Simulation summary

We ran HSE on an Y atom occupying a Si lattice site (YSi) in 4H-SiC (4H polytype, charge 0, spin 1/2, on the quasi-cubic site of Si, about Cs symmetry, nucleus: C with 4 Si at 1.86 to 1.89 Å, 2.91 Å from the atom with the most spin, mean of 2 alike) and found that its smallest-magnitude principal value of the ¹³C hyperfine tensor is 1.41 MHz, its intermediate-magnitude principal value of the ¹³C hyperfine tensor is 1.61 MHz, its principal ¹³C hyperfine coupling constant of largest magnitude is 7.17 MHz and its core-polarization contribution to the ¹³C isotropic hyperfine coupling constant is -1.56 MHz.